Simulation summary

Q: What does r2SCAN+rVV10 give for Bi_2 on clean Ge(100)-p(2×2) with buckled dimers (minimum-energy configuration found, non-reacted with the surface) (remark: this method missed its lab check; may include a change of the surface itself)?
A: The binding energy per atom against isolated adatoms (positive if bound) is 0.65 eV and the energy to detach one atom as an isolated adatom is 1.29 eV.

Task: estimate the PBEsol ΔSCF on r2SCAN+rVV10 geometries result for a Cl atom (bonded to 3 Ta of the surface) of reacted ClF3 (split into Cl (on Ta) and 3 × F (on Ta)) on clean Ta(110) (surface coverage 0.81 nm⁻²) (remark: not checked against measurements; other products may be lower).
Answer: core-level Cl 2p3/2 binding-energy shift (relative to Cl bonded to 3 F in gaseous ClF3, after adding the adsorbate-free surface's work function) -7.98 eV

Q: What does HSE06 hybrid DFT give for the Li-P pair (Li_Ga–P_N) in gallium nitride (GaN) (charge +1, spin 1/2, about C1 symmetry, nucleus: Ga with 4 N at 1.92 to 2.00 Å, 3.03 Å from the atom with the most spin) (remark: this charge is never the stable one)?
A: The quadrupole coupling eQVzz/h of ⁶⁹Ga is 21.4 MHz, the field-gradient asymmetry η is 0.37, the net spin on the atom (in its Voronoi cell) is 0.002 electrons, the net s spin on the atom (in its PAW sphere) is 0.001 electrons, the net p spin on the atom (in its PAW sphere) is 0.001 electrons and the net d spin on the atom (in its PAW sphere) is 0.001 electrons.

Q: What does r2SCAN meta-GGA give for the Si-H pair (Si_Hf–H_i) in m-hafnium oxide (spin-polarized, total moment 0 μB at charge state +1 and 1 μB at charge state 0) (remark: one charge is never the lowest (negative U); one vibration describes it poorly; the host also self-traps holes; such values missed their lab check)?
A: The emission width at 0 K (hole capture at charge 0) is 0.49 eV.

Q: What does HSE06 on r2SCAN geometries give for an O atom (neighbours Ga at 1.83 Å (which has 4 O), Zn at 2.06 Å (4 O), In at 2.07 Å (5 O); 3.84 Å from the defect) at an O vacancy holding one H (charge -1; as H on metal; the missing O was bonded to 3 In; nearest metals In at 1.9 Å, In at 2.2 Å, In at 2.2 Å, Zn at 3.5 Å and Zn at 3.5 Å) in amorphous phase of In-Ga-Zn-O with 3:1:2 cation stoichiometry (remark: such values missed their lab check; a learned potential made the glass; it may ionize in a larger cell; metals trap two of the electrons, and in HSE06 such forms are almost never as stable as charge +1; includes a lasting rearrangement of the glass)?
A: The quadrupole coupling C_Q of ¹⁷O is 4.38 MHz and the field-gradient asymmetry η is 0.48.

Task: estimate the B2GP-PLYP-D3(BJ)//ωB97X-D3(BJ) result for the gas-phase dissociation YCl2(NiPr2) → YCl(NiPr2) + Cl (remark: not checked against measurements).
Answer: bond dissociation energy at 0 K 5.49 eV

Task: estimate the r2SCAN ΔSCF result for the Ga-Zr pair (Ga_In–Zr_In) in cubic indium oxide (charge +1, on the In site with 6 O at 2.18 Å and the In site with 6 O at 2.13 to 2.23 Å, atom: Ga with 6 O at 2.02 to 2.11 Å, part of the defect) (remark: such values missed their lab check, which had only other elements).
Answer: core-level Ga 2p binding-energy shift (relative to Ga on In's site at charge 0) 0.33 eV, initial-state part of the Ga 2p shift (relative to Ga on In's site at charge 0) 0.32 eV and final-state (screening) part of the Ga 2p shift (relative to Ga on In's site at charge 0) 0.01 eV

Task: estimate the r2SCAN+rVV10 result for a free-standing (100) film of 8 cation layers cut from tetragonal (P42/nmc) ZrO2 (indexed on a 3.6 × 3.6 × 5.2 Å cell, with 1 NH3 taken up on each face per 37 Å² cell) (remark: not checked against measurements; it may have no barrier to the lower form; only metastable).
Answer: mean bond length in cation layer 1 (counted from the surface, mean of both faces) 2.106 Å, mean bond length in cation layer 2 (counted from the surface, mean of both faces) 2.167 Å, mean bond length in cation layer 3 (counted from the surface, mean of both faces) 2.142 Å and mean bond length in cation layer 4 (counted from the surface, mean of both faces) 2.152 Å

Q: What does PBEsol on r2SCAN geometries give for Sb diffusion via vacancies in tantalum carbide (TaC) (Fm-3m, #225) (substitutional on the C site, paired with V_C) (remark: not checked against measurements; may not be converged with the cell's size)?
A: The solute-vacancy binding energy (positive if they attract) is 0.38 eV.

Q: What does RPBE on rescaled rev-vdW-DF2 geometries give for the Ir_Al defect 4.3 Å beneath the Al/Rh-terminated (110) surface of RhAl (remark: the same calculation in rev-vdW-DF2 missed its lab check on pure metals)?
A: The substitution energy (Ir taken from solid Ir, Al returned to solid Al) is 3.51 eV.

Q: What does rev-vdW-DF2 give for *MoO2Br2 → *MoOBr2 + *O on NH*-precovered Mo(321), 12.6 NH* nm⁻² (A = 1.11 nm²) (remark: this method missed its lab check on clean surfaces' barriers; it may split as it lands; a ligand has nearly left the adsorbed molecule; the barrier may be far too high, as the top wasn't joined to the reactant; no saddle, as the path falls straight to the products)?
A: The energy of the proposed path's top above the adsorbed reactant is 0.71 eV.

Q: What does PBEsol on r2SCAN+rVV10 geometries give for anatase TiO2 co-doped with 1 Lu and 1 Ta on Ti sites per 16 formula units (most stable configuration found, fully relaxed, Pm symmetry, ideal anatase axes, a ≤ b) (remark: not checked against measurements)?
A: The mean Born effective charge of Ti along a is 6.43 e, the mean Born effective charge of Ti along b is 6.49 e, the mean Born effective charge of Ti along c is 5.55 e, the mean Born effective charge of Lu along a is 4.31 e, the mean Born effective charge of Lu along b is 4.20 e and the mean Born effective charge of Lu along c is 4.20 e.

Task: estimate the r2SCAN meta-GGA result for the B-H pair (B_Be–H_i) in wurtzite beryllium oxide (P6_3mc, #186) (charge 0, atom: O with 1 B at 1.52 Å and 3 Be at 1.67 to 1.73 Å, 1.5 Å from the defect).
Answer: Bader charge of O (ground state) -1.68 e and change in the Bader charge of O (from the perfect crystal) 0.04 e

Q: What does ωB97M-V/SMD//B3LYP-D4 give for the F⁻-induced scission of the Zr–O bond of Zr(OH)3-OSi(OH)3 (a model cluster for Zr silicate) in water (3 additional explicit water molecules, 1 M etchant, pathway in which the metal first binds the incoming group) (remark: this method missed its lab check; includes the metal's uptake of water; the metal may hold too few waters; forms with a further bridge, which can be much lower, were left out)?
A: The electronic energy of the product complex relative to the separated reactants is -133.1 kJ/mol.

Q: What does LAK on r2SCAN geometries give for Se-substituted 4H-SiC (P63mc, 6.25% of Si atoms replaced, dopant density 3.0×10²¹ cm⁻³) (periodic supercell, dopant charge state q = 0, k site next to 4 C, undoped r2SCAN cell parameters, site point group Cs, SOC not included) (remark: not checked against measurements; another form is close in energy, and other methods may prefer it; one dopant per cell can't show mixed charge states)?
A: The number of free carriers per dopant in the host's bands is 0.00.

Q: What does r2SCAN meta-GGA give for He trapped at a vacancy of N in Ti2N (P42/mnm) (He next to 4 Ti) (remark: rough, from a coarse k-mesh)?
A: The relaxation volume is 3.4 Å³.